Computed values

formula; symmetry; case; method; remark; result
CrRuIrGa; F-43m; (110) surface, 10.5 Å film; PBEsol; not the ground state; "DOS within ~0.2 eV of EF 1.008 states/eV per atom; spin polarization around the Fermi energy 49.30 %; maximum spin magnetic moment on a single atom 2.171 Bohr magnetons"
Mg2In7 (0001); P-31m, #162; film 21.9 angstroms in thickness; HISS; doubtful: the k-mesh, or the interpolation on it, may be too coarse; DOS within ~0.2 eV of EF 0.296 states/eV per atom
NiB (110); I4_1/amd, #141; film 6.2 angstroms in thickness; HSE06; -; DOS within ~0.2 eV of EF 0.253 states/eV per atom
ordered Hf0.6Ti0.4C (010); Immm, #71; film 6.8 angstroms in thickness; r2SCAN; -; DOS within ~0.2 eV of EF 0.154 states/eV per atom
CaSc4Zn5 (101); P4/mmm, #123; film 6.6 angstroms in thickness; LDA; -; DOS within ~0.2 eV of EF 1.176 states/eV per atom
ZrNiCuAl (110); F-43m, #216; film 8.6 angstroms in thickness; HSE12s; -; DOS within ~0.2 eV of EF 0.504 states/eV per atom
Ta3V2C5 (100); C2/m, #12; film 4.4 angstroms in thickness; HSE06; -; DOS within ~0.2 eV of EF 0.339 states/eV per atom
ScPtCu (110); I4mm, #107; film 9.5 angstroms in thickness; BEEF-vdW; -; DOS within ~0.2 eV of EF 0.568 states/eV per atom
Zr3TaS8; R-3m, #166; 2D sheet, N = 3 layers; BEEF-vdW; -; DOS within ~0.2 eV of EF 0.360 states/eV per atom
La4AgAl; P4/mmm; -; PBEsol; -; DOS within ~0.2 eV of EF 1.050 states/eV per atom
ScCoCuIn (110); F-43m, #216; film 8.8 angstroms in thickness; HSE06; -; "DOS within ~0.2 eV of EF 0.456 states/eV per atom; spin polarization around the Fermi energy -1.84 %; maximum spin magnetic moment on a single atom 1.844 Bohr magnetons"
ScIr2Ga4 (0001); R-3m, #166; film 13.8 angstroms in thickness; r²SCAN+D3(BJ)+SOC; -; DOS within ~0.2 eV of EF 0.490 states/eV per atom
Y2NiIn; -; (110)-oriented slab, ≈7-Å-thick layer with the outermost In substituted by Mg, indices in the ordered crystal's lattice basis; HSE06; -; DOS within ~0.2 eV of EF 0.668 states/eV per atom
Sr2InAs2 (100); Cmc2_1, #36; film 6.5 angstroms in thickness; optB88-vdW; -; DOS within ~0.2 eV of EF 0.271 states/eV per atom
UPb2; Cmmm, #65; -; HSE06; -; "DOS within ~0.2 eV of EF 0.440 states/eV per atom; spin polarization around the Fermi energy 15.45 %; maximum spin magnetic moment on a single atom 2.737 Bohr magnetons"
HfNb2B4; Immm, #71; -; r²SCAN+SOC; -; DOS within ~0.2 eV of EF 0.144 states/eV per atom
MgRuGa; -; (110)-oriented slab, thickness ≈ 14 Å; r2SCAN; -; DOS within ~0.2 eV of EF 0.499 states/eV per atom
La2PdAs (001); Cmcm, #63; film 8.7 angstroms in thickness; PBEsol; -; DOS within ~0.2 eV of EF 0.841 states/eV per atom
Sc4Ru3Si (110); P4/mmm, #123; film 11.4 angstroms in thickness; HSE06; -; DOS within ~0.2 eV of EF 0.364 states/eV per atom
LaY5Al4; P4/mmm; -; HSE06; -; DOS within ~0.2 eV of EF 0.482 states/eV per atom
EuPd3; -; (111)-oriented slab, thickness ≈ 7 Å; HSE06; -; "DOS within ~0.2 eV of EF 0.365 states/eV per atom; spin polarization around the Fermi energy -8.03 %; maximum spin magnetic moment on a single atom 6.942 Bohr magnetons"
SrTiNiAs2 (100); I-4m2, #119; film 5.9 angstroms in thickness; PBEsol; -; "DOS within ~0.2 eV of EF 0.654 states/eV per atom; maximum spin magnetic moment on a single atom 0.425 Bohr magnetons"
Mg2LaAu4Zn (11-20); R-3m, #166; film 6.8 angstroms in thickness; r2SCAN; -; DOS within ~0.2 eV of EF 0.569 states/eV per atom
Zr3S (010); Cmcm, #63; film 15.0 angstroms in thickness; PBEsol; -; DOS within ~0.2 eV of EF 1.020 states/eV per atom